At the HSE06 level, the (100) surface of Ti4VBi2 (space group I4/mcm) (10.4 Å film) shows an average DOS within approximately ±0.2 eV of the Fermi level of 0.620 states/eV per atom.

According to HSE06+D3(BJ), Bi2In2Sb2Te9 (space group Cm, monoclinic) has a theoretical smallest direct gap of 0.528 eV.

At the PBEsol level, Ti6WIr5 (space group Cmmm, orthorhombic) shows a mean atomic volume of 14.7 Å3/atom.

At the r²SCAN+SOC level, Sr2SbSnP (space group P2_1/m, monoclinic) shows a theoretical energy band gap of 0.64 eV.